DFT (r2SCAN) gives BaNb2O3N (space group Pmm2) a formation energy per atom of -2.4 eV per atom.
DFT (r2SCAN) gives NaInTe2O8 (space group P2/c) a formation energy per atom of -1.3 eV per atom.
DFT (PBE) gives the La3Mg (111) surface (space group Pm-3m) a γ_surf of 0.7 J m⁻².
DFT (PBE) gives Y3Si5-contacted silicon at a doping level of 3×10²⁰/cm³ a work of separation (WoS) of 2.64 J m⁻².